Q: What does r2SCAN+rVV10 give for one Nb atom on free-standing pristine monolayer 1T-PtS2 (remark: not checked against measurements; a trap on the path costs more to leave)?
A: The energy barrier for passing through the monolayer from the landing site is 2.02 eV.